DFT results

bare Si(111), with adatoms and rest atoms (2×2), surface Si atom (bonded to 3 Si, and to Si of the adsorbate; 1.1 Å below the adsorbate-free surface's top heavy atom) beside reacted SiCl4 (split into Cl3Si (on Si) and Cl (on Si)), coverage 0.65 per nm²; HSE06 ΔSCF on r²SCAN+rVV10 geometries (remark: its lab check passed, but had no case like this; the real surface's full reconstruction is left out; other products may be lower); Si 2p3/2 BE (vs. E$_{vac}$ of the adsorbate-free surface, one-point calibration to experiment) 104.35 eV; Si 2p3/2 chemical shift referenced to the substrate's own Si 2p3/2 line 0.24 eV
α-cristobalite SiO2(101) with 2.4 OSiMe3 and 2.4 OH per nm², surface Si atom (bonded to O and 2 C, and to O of the adsorbate; 1.4 Å below the adsorbate-free surface's top heavy atom) beside reacted SOCl2 (turned into CH3Cl2OS (with CH3 from the slab, on Si)), coverage 0.61 per nm²; PBEsol ΔSCF on r²SCAN+rVV10 geometries (remark: its lab check passed, but had no case like this; one of several forms of this termination; other products may be lower); Si 2p3/2 BE (vs. E$_{vac}$ of the adsorbate-free surface, one-point calibration to experiment) 106.40 eV; Si 2p3/2 chemical shift referenced to the substrate's own Si 2p3/2 line -1.19 eV
pristine rutile TiO$_{2}$(110), Si atom (in Cl3Si; bonded to 3 Cl, and to Ti of the surface) of the adsorbed product of the step Si2Cl6 → SiCl3* + SiCl3* (SiCl3 = trichlorosilyl), adsorbed at an areal density of 0.87/nm²; r²SCAN ΔSCF on r²SCAN+rVV10 geometries (remark: its lab check passed, but had no case like this; the product may have lower forms); Si 2p3/2 BE (vs. E$_{vac}$ of the adsorbate-free surface, one-point calibration to experiment) 106.99 eV
Si$_{0.5}$Ge$_{0.5}$(100) with OH and H coadsorbed at the Si and Ge sites, respectively, of every dimer, on alternate sides of the row, surface Si atom (bonded to O and Si, and to 2 O of the adsorbate; 1.1 Å below the adsorbate-free surface's top heavy atom) beside reacted RuO4 (split into O2Ru (on Ge and Si), O (on Si) and O (on Ge and Si)), adsorbed at an areal density of 0.82/nm²; PBEsol ΔSCF on r²SCAN+rVV10 geometries (remark: its lab check passed, but had no case like this; one random arrangement of the alloy; other products may be lower); Si 2p3/2 BE (vs. E$_{vac}$ of the adsorbate-free surface, one-point calibration to experiment) 105.54 eV; Si 2p3/2 chemical shift referenced to the substrate's own Si 2p3/2 line 1.78 eV
clean β-Si$_{3}$N$_{4}$(0001) slab, surface Si atom (bonded to 3 N, and to N of the adsorbate; 0.2 Å below the adsorbate-free surface's top heavy atom; Si-N 1.73 to 1.76 Å, Si-adsorbate N 1.85 Å) beside intact adsorbed Ta(NMe2)5, adsorbed at an areal density of 0.67/nm²; r²SCAN ΔSCF on r²SCAN+rVV10 geometries (remark: its lab check passed, but had no case like this; the surface is metastable, as it has a lower form; at best metastable, as a reacted form is lower); Si 2p3/2 BE (vs. E$_{vac}$ of the adsorbate-free surface, one-point calibration to experiment) 107.40 eV; Si 2p3/2 chemical shift referenced to the substrate's own Si 2p3/2 line 0.59 eV; Si 2p3/2 initial-state shift vs. the substrate line 0.76 eV; Si 2p3/2 final-state shift vs. the substrate line -0.17 eV
hydroxylated monoclinic HfO$_{2}$($\bar{1}$11) surface (2.3 terminal OH/nm², 2.3 bridging OH/nm²), Si atom (in Br3Si; bonded to 3 Br, and to 2 O of the surface) of reacted SiBr4 (split into Br3Si (on Hf and O) and Br (on Hf)), adsorbed at an areal density of 0.76/nm²; PBEsol ΔSCF on r²SCAN+rVV10 geometries (remark: its lab check passed, but had no case like this; other products may be lower); Si 2p3/2 BE (vs. E$_{vac}$ of the adsorbate-free surface, one-point calibration to experiment) 107.91 eV
pristine CoSi$_{2}$(111) terminated by a complete Si–Co–Si triple layer, surface Si atom (bonded to 3 Co and Si, and to N of the adsorbate; 0.1 Å above the adsorbate-free surface's top heavy atom) beside intact adsorbed Al(NMe2)3, adsorbed at an areal density of 0.91/nm²; PBEsol ΔSCF on r²SCAN+rVV10 geometries (remark: its lab check passed, but had no case like this); E$_{B}$(Si 2p3/2) (E$_{F}$ = 0, calibrated to one experimental line) 99.64 eV; Si 2p3/2 chemical shift referenced to the substrate's own Si 2p3/2 line 0.06 eV